Calculated properties

dimerized Ge(100)-(2×1) with one terminal Ge-H bond per dimer atom, etch step (*Ge)2GeF2 + HF(g) + HF(g) → (*Ge)GeF3 + *GeH + HF(g) (HF breaking the Ge-Ge back bond, with a second HF as the proton's relay; once the site has reacted with 1 HF), cell area 1.28 nm² by r2SCAN+rVV10 (remark: its k-points omit Γ, so the gap may be too wide) => lowest unoccupied orbital energy ε_LUMO of the slab relative to E_vac (post-step, any volatile product removed) -3.99 eV
β-Si3N4(0001) terminated with 6.0 NH2 and 6.0 NH groups per nm², reaction N-H* + B(OiPr)3 → N-B(OiPr)2* + iPrOH (first ligand exchange), cell area 1.50 nm² by HSE06-D3(BJ)//r2SCAN+rVV10 => lowest unoccupied orbital energy of the slab on the vacuum scale after the step, once any gaseous product has left -0.76 eV